a-SiO₂ with a surface OH coverage of 4.1 per nm², reaction O-H* + Mo(NtBu)2(NMe2)2 → O-Mo(NtBu)2(NMe2)* + HNMe2 (Mo(NtBu)2(NMe2)2 = bis(tert-butylimido)bis(dimethylamido)molybdenum) at a full inhibitor layer of acetic acid (bound by AcOH + OH* → C2H3O2* + H2O; 3.4 per nm²), 1.45 nm² supercell, gas pressure 10 Pa by transition-state theory on optB88-vdW//r2SCAN+rVV10 (remark: not checked against measurements; an unconfirmed saddle; one patch of a glass that a learned potential made; the slab has a lower form; with estimated vibrations) → Arrhenius activation energy of the reaction from the adsorbed state at 250 °C 0.63 eV, log10 k_fwd (k_fwd in s⁻¹, adsorbed reactant) at 250 °C 5.3, log10 of the reactive uptake coefficient at 250 °C -5.6
a-Si₃N₄ with 4.3 NH₂/nm² and 4.3 NH/nm², reaction C2H3O2* + H2O → AcOH + OH* at a full inhibitor layer of acetic acid (bound by AcOH + NH2* → C2H3O2* + NH3; 4.3 per nm²), 1.16 nm² supercell, gas pressure 10 Pa by transition-state theory on optB88-vdW//r2SCAN+rVV10 (remark: r2SCAN+rVV10 missed its lab check on layers' densities and losses; its edge-sharing tetrahedra may be unusually reactive; one patch of a glass that a learned potential made; the saddle covers only part of the step; the slab has a lower form; the top comes before the co-reactant splits) → Arrhenius activation energy of the reaction from the adsorbed state at 250 °C 0.90 eV, log10 k_fwd (k_fwd in s⁻¹, adsorbed reactant) at 250 °C 2.6, log k_b (base 10, backward reaction, s⁻¹) at 250 °C 0.8, log10 of the reactive uptake coefficient at 250 °C -8.4